First-principles data

Task: estimate the r²SCAN on a learned potential's paths result for copper diffusion via vacancies in epsilon1-Cu3Ge (space group Pmmn, No. 59) (path: the easiest).
Answer: barrier height for migration 0.49 eV

Q: What does r2SCAN meta-GGA give for B migration by the interstitial mechanism in TiSi2 (space group Fddd) (C54)?
A: The migration barrier E_m in the [1 1 0] direction is 1.71 eV and the upper-bound migration barrier for 3D percolation is 2.00 eV.

Task: estimate the RPA+ on HSE06's orbitals result for interstitial arsenic (As_i) diffusion in ZnSe (q = +1) (remark: this method missed its lab check).
Answer: migration energy for three-dimensional diffusion 0.72 eV

Task: estimate the RPA+ on r²SCAN's orbitals result for interstitial arsenic (As_i) diffusion in Al2O3 (corundum, q = -1) (remark: this method missed its lab check).
Answer: migration energy for three-dimensional diffusion 1.41 eV

Task: estimate the CCSD(T) embedded in RPA+ result for Zr migration by the interstitial mechanism in GaN (wurtzite, charge +2) (remark: The region's orbitals weren't clearly set apart from the rest in both structures, so the two regions may not be alike; this method missed its lab check).
Answer: E_mig (within the (0 0 1) plane) 1.65 eV

Task: estimate the CCSD(T) embedded in RPA+ result for interstitial copper (Cu_i) diffusion in ZrSiO4 (zircon-type, q = +2, unpaired electrons: 1) (remark: this method missed its lab check).
Answer: activation energy for migration along [0 0 1] 0.30 eV

Task: estimate the r²SCAN on a learned potential's paths result for nitrogen diffusion via vacancies in o-Zr3N4 (ion charge: -3, path: the easiest).
Answer: barrier height for migration 1.62 eV

Task: estimate the RPA+ on HSE06's orbitals result for interstitial argon (Ar_i) diffusion in GaAs (q = 0).
Answer: migration energy for three-dimensional diffusion 1.05 eV

Task: estimate the RPA+ on r²SCAN's orbitals result for interstitial arsenic (As_i) diffusion in Ga2O3 (β-phase, q = +5) (remark: r2SCAN's barrier changed by +0.31 eV from the smaller supercell to the larger, so it may not be converged in the cell's size; In r2SCAN a form with the displaced host atom further from the guest, or the host further rearranged, lies up to 0.4 eV below the lowest compact form; this method missed its lab check).
Answer: activation energy for migration along [0 0 1] 1.38 eV

Q: What does RPA+ on r²SCAN's orbitals give for interstitial platinum (Pt_i) diffusion in SiC (4H, q = 0) (remark: this method missed its lab check)?
A: The E_mig (within the (0 0 1) plane) is 0.87 eV.

Task: estimate the RPA+ on HSE06's orbitals result for interstitial boron (B_i) diffusion in Y2O3 (bixbyite, q = +3) (remark: this method missed its lab check).
Answer: migration energy for three-dimensional diffusion 2.31 eV

Task: estimate the r2SCAN meta-GGA result for diffusion of the Cu_Rh-Va_Rh complex in Rh.
Answer: migration barrier in all three dimensions 1.61 eV, highest solute-jump saddle-point energy E_sp 0.90 eV, Q_d 3.43 eV, vacancy formation energy E_f 1.81 eV and E_b(sol–vac) (attraction positive) -0.01 eV